First-principles data

Crystal & Space group & lab value & Functional & Result \\
\hline
Cs$_2$O$_4$Pu & No. 139 & - & r²SCAN+U & magnitude of the Pu spin magnetic moment with spin-orbit coupling 1.69 μB \\
Ga$_2$In$_5$Sn$_2$ & No. 12 & - & DFT (r2SCAN) & single-crystal elastic constant C11 46.8 GPa; single-crystal elastic constant C12 30.1 GPa; single-crystal elastic constant C13 29.2 GPa; single-crystal elastic constant C22 50.7 GPa; single-crystal elastic constant C23 40.9 GPa; single-crystal elastic constant C33 66.3 GPa \\
ZnCm2(SO4)2(TeO3)2 & P-1 & - & DFT (r2SCAN) & theoretical E$_g$^dir 4.50 eV \\
GaLaNPt & No. 129 & - & DFT (r2SCAN) & single-crystal elastic constant C11 173 GPa; single-crystal elastic constant C12 111 GPa; single-crystal elastic constant C13 106 GPa; single-crystal elastic constant C33 250 GPa; single-crystal elastic constant C44 63.9 GPa; single-crystal elastic constant C66 77.8 GPa \\
La2MgSn9 & P4/mmm & - & DFT (r2SCAN) & average Bader volume of La 23.2 Å^3; average Bader volume of Mg 7.9 Å^3; average Bader volume of Sn 29.9 Å^3 \\
C$_8$H$_6$AgF$_6$N$_4$P & No. 43 & - & r²SCAN+rVV10 & hydrostatic bulk modulus 18.4 GPa \\
CrPO$_4$·H$_2$O & No. 15 & - & r²SCAN+U shifted to the HSE06 gap & n(589 nm) at 55° from c 1.71; refractive index at 589 nm for light polarized along b 1.78; refractive index n at 29° from [100] (λ = 589 nm) 1.84 \\
Zr3Au2Al & Fd-3m & - & DFT (r2SCAN) & number of electrons outside the atoms per formula unit 0.05 \\
MgO$_8$S$_2$Tl & No. 148 & - & r²SCAN shifted to the HSE06 gap & direct optical absorption onset E$_{onset}$ at 10 μm⁻¹ 1.00 eV; ideal solar cell efficiency for a 0.5 μm thick absorber with direct absorption only 22.7 % \\
Ti3Ru4Al & Pmmm & - & DFT (r2SCAN) & number of 3d electrons per titanium atom in filled states 2.7; occupied Ti 3d band center relative to the Fermi level -2.38 eV; number of 4d electrons per ruthenium atom in filled states 7.4; occupied Ru 4d band center relative to the Fermi level -2.49 eV; number of 3p electrons per aluminum atom in filled states 2.2; occupied Al 3p band center relative to the Fermi level -3.34 eV \\
Br$_8$RbSn$_2$V & No. 2 & - & r²SCAN+U+rVV10 shifted to the HSE06 gap & refractive index n at 15° from [100] (λ = 589 nm) 2.15; n (λ = 589 nm, E at 37° to b) 2.15; n(589 nm) at 24° from c 2.20 \\
As$_2$Se$_3$ & No. 12 & As2Se3 (phase not stated): electron mass 0.36 m_e & HSE06+SOC & minimum electron effective mass m*$_e$,min over all directions 0.10 mₑ; largest principal electron effective mass 4.3 mₑ; density-of-states mass of conduction electrons 0.65 mₑ; CB effective density of states at 300 K 1.3e+19 cm^-3; hole effective mass 0.61 mₑ; minimum hole effective mass over all directions 0.42 mₑ \\
In$_2$Pd$_2$Ti & No. 59 & - & DFT (r2SCAN) & rigidity modulus 38.5 GPa; Young's modulus E 104 GPa; transverse contraction ratio 0.35; volumetric mass density 8.55 g/cc; hydrostatic bulk modulus 117 GPa; A^U 0.33 \\
AsCrCuO$_6$ & No. 102 & - & r²SCAN+U & energy above the ground-state hull 51 meV per atom; volumetric mass density 5.64 g/cc \\
FeMoNb$_6$ & No. 139 & - & DFT (r2SCAN) & d(log moment)/d(log volume) 2.34; hydrostatic bulk modulus 183 GPa \\
Y2Zn6Sn3 & P-62m & - & DFT (r2SCAN) & absorption cross section per unit volume of a small sphere in water from 400 to 700 nm 8.7 μm²/μm³; absorption cross section per unit volume of a small sphere in water from 700 to 1350 nm 2.1 μm²/μm³ \\